Formula & Case & Functional & Remark & E$_{seg}$ relative to a bulk RhAl interstitial site (negative = bound) [eV] \\
\hline
interstitial N at the Σ3 (112)[1-10] symmetric tilt grain boundary in CsCl-type RhAl & most stable interstitial site, one solute atom per 0.87 nm² & r2SCAN & not checked against measurements & -2.07 \\
interstitial O at the coincidence interface of RhAl(110) with O-terminated α-quartz SiO2(0001) & most stable interstitial site, one solute atom per 1.25 nm², matched at 10:6 surface cells, rotated by 0°, SiO2 strained by 0.9% and -1.1% & r2SCAN & not checked against measurements; an idealized interface, with no sites tried inside the SiO2; the partner has distorted & -2.89 \\